Simulation summary

Task: estimate the HSEsol result for AgSi2P3 [Cmc2_1, no. 36].
Answer: optical dielectric constant 11.06, wavenumber of the lowest optical phonon at the Γ point 55 1/cm and maximum phonon frequency ω_max at Γ (with NAC) 564 1/cm

Q: What does DFT-r2SCAN give for Si17C18 [Cm, no. 8]?
A: The optical dielectric constant is 6.65, the wavenumber of the lowest optical phonon at the Γ point is 130 1/cm, the maximum phonon frequency ω_max at Γ (with NAC) is 981 1/cm and the average polar-mode frequency ⟨ω⟩ is 806 1/cm.